We ran HSE06 with r²SCAN's spin-orbit shift on PtSe2 on MoTeSe and found that its calculated band gap E<sub>g</sub> of MoTeSe is 1.59 eV and its calculated band gap E<sub>g</sub> of PtSe<sub>2</sub> is 1.74 eV.

When the 2D heterostructure PtSeS/PtTeSe is calculated with HSE06 with r²SCAN's spin-orbit shift, the calculated band gap E<sub>g</sub> of PtTeSe is 1.13 eV and the calculated band gap E<sub>g</sub> of PtSeS is 2.11 eV.